Simulation summary

Compound & Symmetry & Case & Theory & Remark & Result \\
\hline
Fe5GaPb2 & I4/mmm & - & PBEsol & - & lowest zone-center optical phonon frequency (negative if imaginary) -94.20 cm^-1 \\
La4AgPdSn8 & Cm & - & vdW-DF-cx & - & DOS within ~0.4 eV of EF 0.410 states/eV per atom \\
LiCd2GaS4 & No. 82 & - & PBEsol & - & directionally averaged hole effective mass (harmonic mean) 0.477 mₑ; Hill-averaged shear modulus GH 19.95 GPa; Young's modulus (Voigt–Reuss–Hill average) 53.18 GPa; elastic stiffness c11 69.79 GPa; elastic stiffness c12 47.32 GPa \\
Rb4CuAu3O8 & No. 8 & at 1.5 gigapascals & PET-OMAD-S (machine-learned potential) & - & volume 19.7 Å^3/atom \\
CN6O & No. 62 & - & r2SCANh & - & computed bandgap energy 4.69 eV \\
LaLuCl2Br4 & No. 5 & - & optB88-vdW & - & volume 34.0 Å^3/atom \\
tungsten ditelluride & No. 187 & - & HSE06 & - & computed direct gap Eg,dir 1.380 eV \\
Cu7Al & No. 139 & - & EAM (force field) & - & volume 12.5 Å^3/atom \\
Ba3SSe2 & P-3m1 & - & GW (G₀W₀@r2SCAN) & - & computed bandgap energy 3.43 eV \\
Fe2Co3Pt & P-3m1 & - & EAM (force field) & - & elastic stiffness c44 68.83 GPa; νH 0.345; longitudinal wave speed cL in a polycrystal 5.373 km/s; isotropic aggregate VS 2.615 km/s; Debye temperature derived from elastic moduli 388.4 K \\
In3Al3P4As2 & No. 156 & - & DD-r2SCANH & - & computed direct gap Eg,dir 1.989 eV \\
TiWCo3 & Cc & - & PET-OMat-S (machine-learned potential) & - & ΔHf -0.11 eV per atom \\
Ta5WRu4 & No. 123 & - & HSE06 & doubtful: the cell is unstable against strain in DFT & elastic stiffness c11 247.8 GPa; elastic stiffness c12 369.6 GPa; elastic stiffness c13 203.5 GPa; elastic stiffness c33 423.3 GPa; elastic stiffness c44 100.3 GPa \\
MoIrSi & No. 189 & - & r²SCAN & - & volume 14.2 Å^3/atom \\
U2Nb & No. 191 & - & PBEsol & - & volume 18.5 Å^3/atom \\
Mn5Ge & P-62m & - & r²SCAN & - & calculated density 8.836 g/cm³; nearest-neighbor distance averaged over all atoms 2.446 angstrom; unit-cell parameter a 4.285 angstrom; unit-cell edge length c 4.104 angstrom; mean bond length between the Mn site and its 12 nearest neighbours 2.489 angstrom \\
HfTa2VC3 & No. 160 & - & PBEsol & - & DOS within ~0.2 eV of EF 0.619 states/eV per atom \\
CeCuHf2N4 & No. 63 & (001) in-plane biaxial strain of +2.4%, no out-of-plane cell relaxation & PBEsol & - & nearest-neighbor distance averaged over all atoms 2.099 angstrom; shortest Hf nearest-neighbour distance 2.109 angstrom; distance from Hf to its farthest first-shell neighbor 2.348 angstrom \\
CrCo2PdN & No. 123 & - & LDA & - & computed bandgap energy 0.00 eV \\
WMo2Si2C5 & No. 156 & - & r²SCAN & - & unit-cell parameter a 3.114 angstrom; unit-cell edge length c 14.05 angstrom; calculated density 6.921 g/cm³; nearest-neighbor distance averaged over all atoms 1.934 angstrom \\
Co5Al4 & No. 139 & -4.5% (001) biaxial strain & r²SCAN & - & DOS within ~0.2 eV of EF 0.730 states/eV per atom; near-EF spin polarization -44.96 %; highest spin magnetic moment among all atomic sites 1.230 Bohr magnetons \\
LaRuAuGa2 & No. 129 & - & MACE-MPA-0 (machine-learned potential) & doubtful: it relaxed to a cell whose proportions differ from the given one's by over 8% & ΔHf -0.55 eV per atom \\
Ba2CoOsO6 & I4/mmm & - & PBEsol & not the ground state & volume 12.6 Å^3/atom \\
silver aluminum sulfide & No. 156 & uniaxial strain ε = -1% along [11-20] & HSE06 & - & average Poisson strain 0.257 % \\